Sc₂AsTe in P6₃/mmc, hexagonal / AM05 / calculated E_gap: 0.00 eV
NiHf₆Ge₂ in P6̄2m, hexagonal, uniaxial strain ∥ [0001]: -0.5% / HSE / electronic density of states near the Fermi level (within about 0.2 eV): 0.549 states/eV per atom